According to PW91, Ti12In2TlSn (P-6m2) has an electronic DOS in a window of about ±0.4 eV centered on the Fermi energy of 1.209 states/eV per atom.
At the GGA-PBEsol level, AsIn6Sb5 (Cm) (lattice fixed to that of Ga6AsSb5) shows an electronic DOS in a window of about ±0.4 eV centered on the Fermi energy of 0.495 states/eV per atom.
According to RPBE, TiTa2NbCo8 (R3m) has an electronic DOS in a window of about ±0.4 eV centered on the Fermi energy of 1.409 states/eV per atom, a spin polarisation near the Fermi level of -6.88 % and a maximum atom-resolved spin moment of 0.232 μ_B.
According to GGA-PBEsol, Zr6CP5 (C2/m) has an electronic DOS in a window of about ±0.4 eV centered on the Fermi energy of 0.358 states/eV per atom.
At the AM05 level, CHf3N2 (C2/m) (under biaxial strain of -3% in the (001) plane, other dimensions fixed) shows an electronic DOS in a window of about ±0.4 eV centered on the Fermi energy of 0.232 states/eV per atom, an E(ε) − E(0) of 50.14 meV atom⁻¹ and an average of the two in-plane principal stresses (tension taken as positive) of -25.08 GPa.
According to GGA-PBEsol, Ti3V3Al2C4 (P3m1) (on the lattice of Ti3Nb3Al2C4) has an electronic DOS in a window of about ±0.4 eV centered on the Fermi energy of 0.441 states/eV per atom.
At the GFN1-xTB (tight binding) level, NbS8W3 (Cmcm) shows an electronic DOS in a window of about ±0.4 eV centered on the Fermi energy of 0.383 states/eV per atom and a configurational energy (Pmm2 ordering taken as zero) of 2.555 meV atom⁻¹.
According to GGA-PBE, O8Ti3V (C222) (remark: doubtful) has an electronic DOS in a window of about ±0.4 eV centered on the Fermi energy of 0.282 states/eV per atom and a spin polarisation near the Fermi level of 90.74 %.
According to GGA-PBEsol, Tl-2201 (Ba2CuO6Tl2) (I4/mmm) has an electronic DOS in a window of about ±0.4 eV centered on the Fermi energy of 0.123 states/eV per atom.
At the LDA level, Al6Cu3IrRu4 (Amm2) (under +4.5% shear between [001] and [010]) shows an electronic DOS in a window of about ±0.4 eV centered on the Fermi energy of 0.501 states/eV per atom.
According to LDA, NbSe4Te4W3 (Pm) (under +3% shear between [010] and [100]) (remark: doubtful) has an electronic DOS in a window of about ±0.4 eV centered on the Fermi energy of 0.311 states/eV per atom.
According to GGA-PBEsol, NbTaN2 (P-6m2) has an electronic DOS in a window of about ±0.4 eV centered on the Fermi energy of 0.195 states/eV per atom.
According to revTPSS, Co3Pd4Sn4 (P3m1) has an electronic DOS in a window of about ±0.4 eV centered on the Fermi energy of 0.754 states/eV per atom, a spin polarisation near the Fermi level of 0.28 % and a maximum atom-resolved spin moment of 1.161 μ_B.
According to r²SCAN, HfN3Zr2 (P-3m1) has an electronic DOS in a window of about ±0.4 eV centered on the Fermi energy of 0.244 states/eV per atom.
According to revPBE, Mo5N8Ti3 (Pmm2) has an electronic DOS in a window of about ±0.4 eV centered on the Fermi energy of 0.324 states/eV per atom.
At the GGA-PBEsol level, CoP3 (Im-3) (+1.5% biaxial strain in the (111) plane) (remark: doubtful) shows an electronic DOS in a window of about ±0.4 eV centered on the Fermi energy of 0.061 states/eV per atom.
At the vdW-DF-C09 level, Ag5O6Pb2 (P-31m) (-2.4% [0001] uniaxial strain) shows an electronic DOS in a window of about ±0.4 eV centered on the Fermi energy of 0.123 states/eV per atom, an E(ε) − E(0) of 3.257 meV atom⁻¹ and a σ (uniaxial, tension positive) of -2.737 GPa.
According to WC, MoN2Ti (P3m1) (-4.5% equibiaxial strain in (10-10)) has an electronic DOS in a window of about ±0.4 eV centered on the Fermi energy of 0.424 states/eV per atom.
According to LDA, HfO4W (P2_1/c) has an electronic DOS in a window of about ±0.4 eV centered on the Fermi energy of 0.555 states/eV per atom.
According to GGA-PBE, RuCo2NiSi8 (P4/mmm) has an electronic DOS in a window of about ±0.4 eV centered on the Fermi energy of 0.339 states/eV per atom.
According to GGA-PBE, CaCl2-type O2V (Pnnm) has an electronic DOS in a window of about ±0.4 eV centered on the Fermi energy of 0.533 states/eV per atom, a spin polarisation near the Fermi level of 91.36 %, a maximum atom-resolved spin moment of 1.037 μ_B and a ΔE relative to Pnma of -27.65 meV atom⁻¹.
At the GGA-PBE level, CGeSi8Sn6 (Cm) (uniaxially strained by +2.4% along [001], zero transverse strain) shows an electronic DOS in a window of about ±0.4 eV centered on the Fermi energy of 0.211 states/eV per atom, an E(ε) − E(0) of 3.453 meV atom⁻¹ and a σ (uniaxial, tension positive) of 2.063 GPa.
At the LDA level, ordered VW0.5Mo0.5S4 (Pmm2) (+1.6% equibiaxial strain in (010)) shows an electronic DOS in a window of about ±0.4 eV centered on the Fermi energy of 0.457 states/eV per atom.
According to GGA-PBE, Bi2MgO5 (Cmcm) (at a pressure of 6 GPa) has an electronic DOS in a window of about ±0.4 eV centered on the Fermi energy of 0.308 states/eV per atom.
According to PW91, AlMo4Se8 (F-43m) (remark: doubtful) has an electronic DOS in a window of about ±0.4 eV centered on the Fermi energy of 0.381 states/eV per atom.
According to PBEsol+D3, Ba3SrSi8 (Cmmm) has an electronic DOS in a window of about ±0.4 eV centered on the Fermi energy of 0.501 states/eV per atom.
At the r2SCAN+rVV10 level, NbMoS4 (P-3m1) (+1.6% biaxial strain in the (0001) plane, other dimensions held) (remark: doubtful: the average over energy may be far from the value at the Fermi level itself, and can even change the other way) shows an electronic DOS in a window of about ±0.4 eV centered on the Fermi energy of 0.347 states/eV per atom.
According to AM05, Ge4NiPt7Si4 (Pm) (+0.5% equibiaxial strain in (001)) has an electronic DOS in a window of about ±0.4 eV centered on the Fermi energy of 0.285 states/eV per atom.
At the GGA-PBEsol level, CCrNTi (Cm) (under biaxial strain of +1.5% in the (001) plane, other dimensions fixed) shows an electronic DOS in a window of about ±0.4 eV centered on the Fermi energy of 0.376 states/eV per atom, a maximum atom-resolved spin moment of 1.823 μ_B, an E(ε) − E(0) of 8.271 meV atom⁻¹ and an average of the two in-plane principal stresses (tension taken as positive) of 9.774 GPa.
At the r²SCAN level, Ir3O8Ti (P2/m) (uniaxially strained by +3% along [001], zero transverse strain) shows an electronic DOS in a window of about ±0.4 eV centered on the Fermi energy of 0.407 states/eV per atom.
At the GGA-PBE level, HfNbO7Y2 (Cm) shows an electronic DOS in a window of about ±0.4 eV centered on the Fermi energy of 0.150 states/eV per atom.
At the GGA-PBEsol level, C6HfNbTa4 (P3m1) (-2.4% [11-20] uniaxial strain) shows an electronic DOS in a window of about ±0.4 eV centered on the Fermi energy of 0.296 states/eV per atom, an E(ε) − E(0) of 10.72 meV atom⁻¹ and a σ (uniaxial, tension positive) of -12.75 GPa.